Simulation summary

double perovskite La2CoPtO6, no spin; PBEsol; ΔE vs. the FM-initialized calculation 244.9 meV per Co atom
Co3Zn2B2 (Cmmm, #65), no spin; PBEsol; ΔE vs. the FM-initialized calculation 2.82 meV per Co atom
CoAg (R-3m, #166), spins alternating (0001) planes; HSE06 (remark: doubtful: it includes the strain energy of another functional's geometry); ΔE vs. the FM-initialized calculation -106.0 meV per Co atom
β-CoB4O7, no spin; PBEsol; ΔE vs. the FM-initialized calculation 492.3 meV per Co atom
Co5Al4Ge (P4/mmm, #123), no spin; BEEF-vdW (remark: doubtful: it includes the strain energy of another functional's geometry); ΔE vs. the FM-initialized calculation 16.04 meV per Co atom
Co4Ga (I4/m, #87), spins alternating (001) planes; HSE06 (remark: doubtful: it includes the strain energy of another functional's geometry); ΔE vs. the FM-initialized calculation 353.1 meV per Co atom
Co4Au (I4/m, #87), spins alternating (001) planes; HISS (remark: doubtful: it includes the strain energy of another functional's geometry); ΔE vs. the FM-initialized calculation 200.1 meV per Co atom
CoPd4 (I4/m, #87), no spin; WC (remark: doubtful: it includes the strain energy of another functional's geometry); ΔE vs. the FM-initialized calculation 583.8 meV per Co atom